DFT results

rhombohedral Ca1 I1 P1 Sr1 (space group R3m, no. 160) / PET-OMAD-S (machine-learned potential) (remark: without LO-TO splitting) / highest Γ-point phonon frequency 237 cm^-1
rhombohedral Au1 Bi1 S2 (space group R3̄m, no. 166), +1.5% biaxial strain in the (0001) plane / N12 (remark: without LO-TO splitting) / highest Γ-point phonon frequency 388 cm^-1
Mo2RuAl (space group P4mm) / DFT (PBEsol) (remark: without LO-TO splitting) / highest Γ-point phonon frequency 337 cm^-1
cubic Bi2 Na1 (space group Fd3̄m, no. 227) / MACE-MPA-0 (machine-learned potential) (remark: without LO-TO splitting) / highest Γ-point phonon frequency 81 cm^-1
tetragonal Nb1 Sb1 Zr1 (space group I4/mmm, no. 139), -1% biaxial strain in the (100) plane / DFT (r2SCAN) (remark: without LO-TO splitting) / highest Γ-point phonon frequency 245 cm^-1
orthorhombic Au2 Ge1 S3 (space group Cmc2₁, no. 36) / DFT (r2SCAN) (remark: without LO-TO splitting) / highest Γ-point phonon frequency 412 cm^-1
2H-niobium diselenide / HSE06+D3(BJ) (remark: without LO-TO splitting) / highest Γ-point phonon frequency 326 cm^-1
tetragonal Cl2 Cs2 I2 Sn1 (space group I4/mmm, no. 139) / PET-OMAD-S+D3(BJ) (machine-learned potential) (remark: without LO-TO splitting) / highest Γ-point phonon frequency 117 cm^-1
orthorhombic Pt1 Ta1 (space group Cmcm, no. 63), +3% biaxial strain in the (010) plane, other dimensions held / PET-OMAD-S (machine-learned potential) (remark: without LO-TO splitting) / highest Γ-point phonon frequency 158 cm^-1
Zr2N2Se (space group P63/mmc) / DFT (r2SCAN) (remark: without LO-TO splitting) / highest Γ-point phonon frequency 647 cm^-1
rhombohedral Cd4 Hg1 S2 Se3 (space group R3m, no. 160) / DFT (PBEsol) (remark: without LO-TO splitting) / highest Γ-point phonon frequency 281 cm^-1
rhombohedral Al2 Ga1 In2 Sb5 (space group R3m, no. 160), at 0.5 GPa / PET-OMat-S (machine-learned potential) (remark: without LO-TO splitting) / highest Γ-point phonon frequency 311 cm^-1
rhombohedral Ge1 Ni1 O6 Y2 (space group R3̄, no. 148) / DFT (r2SCAN) (remark: without LO-TO splitting) / highest Γ-point phonon frequency 724 cm^-1
tetragonal Ba1 Ca1 La2 Rh1 (space group P4/mmm, no. 123) / optB88-vdW (remark: without LO-TO splitting) / highest Γ-point phonon frequency 197 cm^-1
monoclinic S7 Se1 Sn4 (space group Cm, no. 8) / r2SCAN+D3(BJ) (remark: without LO-TO splitting) / highest Γ-point phonon frequency 356 cm^-1
trigonal Rh9 Ti1 Zr2 (space group P3̄m1, no. 164) / DFT (r2SCAN) (remark: without LO-TO splitting) / highest Γ-point phonon frequency 238 cm^-1
hexagonal dipotassium ditelluride (space group P6₃/mmc, no. 194) / optPBE-vdW (remark: without LO-TO splitting) / highest Γ-point phonon frequency 162 cm^-1
orthorhombic Cu2 Se2 Si1 Te2 Zn1 (space group Fmm2, no. 42) / PET-OMAD-S (machine-learned potential) (remark: without LO-TO splitting) / highest Γ-point phonon frequency 364 cm^-1
vanadium aluminum carbide MAX phase (space group P6₃/mmc, no. 194), +4.5% uniaxial strain along [1-100] / DFT (PBEsol) (remark: without LO-TO splitting) / highest Γ-point phonon frequency 725 cm^-1
hexagonal scandium monotelluride (space group P6₃/mmc, no. 194), at 4.5 GPa / DFT (PBEsol) (remark: without LO-TO splitting) / highest Γ-point phonon frequency 257 cm^-1
Nb2IrCo5 (space group Amm2) / DFT (PBEsol) (remark: without LO-TO splitting) / highest Γ-point phonon frequency 289 cm^-1
rhombohedral S1 Si1 Y2 (space group R3̄m, no. 166) / PET-OMAD-S (machine-learned potential) (remark: without LO-TO splitting) / highest Γ-point phonon frequency 331 cm^-1
tetragonal Ag1 Cl4 Cu3 (space group I4̄2m, no. 121), +1.6% biaxial strain in the (001) plane / GFN1-xTB (tight binding) (remark: without LO-TO splitting) / highest Γ-point phonon frequency 248 cm^-1
tetragonal Ge1 Mg2 Sb4 Si1 (space group I4̄, no. 82) / DFT (r2SCAN) (remark: without LO-TO splitting) / highest Γ-point phonon frequency 331 cm^-1